Crystal	Space group	System	Functional	Result
trigonal K4SeSO6	P3m1, #156	under biaxial strain of -3% in the (0001) plane	MS0	E_strain 7.516 meV/atom; average of the two in-plane principal stresses (tension taken as positive) -1.966 GPa
SrLu2S2H4	I4/mmm	+1% uniaxial strain along [100], other dimensions held	PBEsol	E_strain 0.714 meV/atom; longitudinal stress in uniaxial tension (+) or compression (−) 1.613 GPa